Computed values

At the DFT (r2SCAN) level, a substitutional Ga impurity at the Sb site in ScPd6Sb (scandium palladium antimonide) [#123] (1 in 4) shows a mean density of states in a window of roughly ±0.4 eV centred on E_F of 0.409 states/eV per atom.